Computed values

formula  space group  system  method  remark  result
monoclinic ordered Hf₀.₂Zr₀.₈Se₂  C2/m  neutral Se-site vacancy (V_Se) (site 1 of 5), 30-atom cell  rVV10  doubtful  net spin moment of the cell 0.374 μB; largest spin moment on one atom 0.045 μB
rock-salt cadmium sulphide  -  Er dopant on a Cd site (Er_Cd), 1 in 16  OFR2  doubtful  net spin moment of the cell 2.279 μB; largest spin moment on one atom 2.477 μB
trigonal ordered Cd₀.₂₅Zn₀.₇₅S₀.₇₅Se₀.₂₅  P3m1  neutral Cd-site vacancy (V_Cd), 32-atom cell  DFT (r2SCAN)  doubtful: the moment doesn't fit the electron count, so bands are partly filled on this k-mesh  net spin moment of the cell 0.974 μB; largest spin moment on one atom 0.134 μB
Li3NbO4  I-43m  Cd substituting for Li, 1 in 12  DFT (PBEsol)  -  net spin moment of the cell 1 μB; largest spin moment on one atom 0.257 μB
orthorhombic tantala  Pmmn  As dopant on an O site (As_O) (site 1 of 3), 10% As  DFT (PBEsol)  doubtful: the moment doesn't fit the electron count, so bands are partly filled on this k-mesh  net spin moment of the cell 0.714 μB; largest spin moment on one atom 0.314 μB
Sn2HfSiO6  R3  neutral Sn interstitial, 40-atom cell  r²SCAN+rVV10  doubtful  net spin moment of the cell 2 μB
CaPb₂Br₆  -  Te dopant on a Br site (Te_Br) (next to 3 Pb) in a sheet, 1 in 18  r²SCAN+rVV10  -  net spin moment of the cell 1 μB; largest spin moment on one atom 0.515 μB
rhombohedral RhBO₃  R3̄c  Pt dopant on a Rh site (Pt_Rh), 1 in 8  mTASK  -  net spin moment of the cell 1 μB; largest spin moment on one atom 0.500 μB
tetragonal Li₂TlI₃  P4̄m2  neutral Tl-site vacancy (V_Tl), 48-atom cell  DD-r²SCANH  -  net spin moment of the cell 1 μB; largest spin moment on one atom 0.053 μB
orthorhombic AgRhF₄  Cmmm  Pd dopant on a Rh site (Pd_Rh), 25% Pd  rVV10  doubtful: the moment doesn't fit the electron count, so bands are partly filled on this k-mesh  net spin moment of the cell 0.591 μB; largest spin moment on one atom 0.371 μB
cubic perovskite strontium metasilicate  -  Ta dopant on a Sr site (Ta_Sr), 1 in 7  BEEF-vdW  doubtful: the moment doesn't fit the electron count, so bands are partly filled on this k-mesh  net spin moment of the cell 1.86 μB; largest spin moment on one atom 1.500 μB
tetragonal Fe₂CoPd₉  P4/mmm  Zn dopant on a Co site (Zn_Co), 1 in 4  DFT (r2SCAN)  -  net spin moment of the cell 44.45 μB; largest spin moment on one atom 3.557 μB
alpha-strontium metatantalate  -  Na dopant on a Sr site (Na_Sr), 1 in 4  DFT (r2SCAN)  -  net spin moment of the cell 1 μB; largest spin moment on one atom 0.146 μB
cubic hafnium(IV) nitride  -  Mn dopant on a Hf site (Mn_Hf), 1 in 12  DFT (PBEsol)  doubtful: the moment doesn't fit the electron count, so bands are partly filled on this k-mesh  net spin moment of the cell 3.222 μB; largest spin moment on one atom 3.005 μB
scheelite-type yttrium orthovanadate  -  P dopant on an O site (P_O), 1 in 16  DFT (r2SCAN)  -  net spin moment of the cell 1 μB; largest spin moment on one atom 0.368 μB
trigonal selenium  P3₁21  substitutional Mn (Mn_Se), 11.1% Mn  GAM  -  net spin moment of the cell 3 μB; largest spin moment on one atom 3.410 μB
davemaoite (calcium metasilicate)  Pm3̄m  Ru dopant on a Si site (Ru_Si), 1 in 7  DFT (PBEsol)  -  net spin moment of the cell 2 μB; largest spin moment on one atom 1.064 μB
rhombohedral MgZn₆S₇  R3m  As dopant on a S site (As_S) (site 7 of 7), 1 in 21  MS-PBEl  -  net spin moment of the cell 1 μB; largest spin moment on one atom 0.329 μB
hexagonal RhCo₃  P6₃/mmc  neutral interstitial C (Cᵢ), 24-atom cell  vdW-DF  doubtful  net spin moment of the cell 32.31 μB
tetragonal barium zirconate  I4/mcm  Bi dopant on a Zr site (Bi_Zr), 1 in 8  WC  doubtful  net spin moment of the cell 0.101 μB; largest spin moment on one atom 0.019 μB
tetragonal ordered Hg₀.₂Zn₀.₈Te  I4̄m2  neutral Zn-site vacancy (V_Zn) (site 1 of 2), 30-atom cell  DFT (PBEsol)  doubtful  net spin moment of the cell 0.304 μB; largest spin moment on one atom 0.027 μB
trigonal ScGa₂Al₃N₆  P3m1  neutral N-site vacancy (V_N) (site 2 of 6), 36-atom cell  TPSS  -  net spin moment of the cell 1 μB; largest spin moment on one atom 0.160 μB
monoclinic InVO4  C2/m  Hg substituting for In (site 1 of 2), 1 in 4  DFT (PBEsol)  -  net spin moment of the cell 1 μB; largest spin moment on one atom 0.136 μB
CaMnCl4  -  Al substituting for Mn in a sheet, 1 in 6  r²SCAN+rVV10  -  net spin moment of the cell 24 μB; largest spin moment on one atom 4.550 μB
CaTiF5  C2/c  Pb substituting for Ti, 25% Pb  r²SCAN+rVV10  -  net spin moment of the cell 2 μB; largest spin moment on one atom 0.654 μB
hexagonal NaBeAs  P6₃/mmc  neutral As-site vacancy (V_As), 54-atom cell  DFT (r2SCAN)  -  net spin moment of the cell 1 μB; largest spin moment on one atom 0.038 μB
rhombohedral Zn₂In₂S₅  R3m  Ag dopant on a Zn site (Ag_Zn) (site 1 of 2), 1 in 8  DFT (r2SCAN)  doubtful: the moment doesn't fit the electron count, so bands are partly filled on this k-mesh  net spin moment of the cell 0.538 μB; largest spin moment on one atom 0.157 μB
ferroelectric alpha-potassium tetrabromozincate  -  neutral Br-site vacancy (V_Br) (site 4 of 4), 28-atom cell  DFT (r2SCAN)  -  net spin moment of the cell 1 μB; largest spin moment on one atom 0.255 μB
orthorhombic zinc silicon nitride  Pna2₁  vanadium dopant on a Si site, 1 in 8  optB88-vdW  -  net spin moment of the cell 1 μB; largest spin moment on one atom 0.886 μB
rhombohedral NaBiZr₂O₆  R3  N dopant on an O site (N_O) (4-fold site), 1 in 18  DFT (r2SCAN)  -  net spin moment of the cell 1 μB; largest spin moment on one atom 0.746 μB
trigonal ordered In₀.₆₂₅Ga₀.₃₇₅As  P3m1  neutral As-site vacancy (V_As) (next to 4 In), 32-atom cell  hybrid DFT (HSE06)  doubtful  net spin moment of the cell 0.500 μB; largest spin moment on one atom 0.057 μB
rhombohedral ordered MgIn₁.₅Ga₀.₅O₄  R3̄m  Pb dopant on an In site (Pb_In), 1 in 12  DFT (PBEsol)  doubtful  net spin moment of the cell 0.481 μB; largest spin moment on one atom 0.083 μB